With DD-PBE0 on HSE06 geometries, we obtain for magnesium on the germanium site (Mg_{Ge}) in α-quartz germania (charge -1, spin 1/2, about C2 symmetry, nucleus: Ge with 4 O at 1.74 to 1.75 Å, 3.74 Å from the atom with the most spin, mean of 2 alike) a nuclear quadrupole coupling constant CQ of ⁷³Ge of 10.3 MHz and a spin-up minus spin-down electron count in the atom's Voronoi cell of 0.000 electrons.